When La4 O12 Zr3 (R-3, No. 148) is calculated with DFT (PBE), the directional harmonic mean hole mass ⟨1/mh*⟩⁻¹ is 1.184 m₀.
We ran DFT (PBE) on Al1 Ga1 In2 Se6 (P-6m2, No. 187) (remark: doubtful) and found that its elastic stiffness c44 is 27.20 GPa, its polycrystalline Poisson's ratio ν (Hill average) is 0.350, its speed of sound (longitudinal, polycrystalline) is 3.964 km/s, its vt (polycrystal) is 1.903 km/s and its θD from the mean sound velocity is 216.6 K.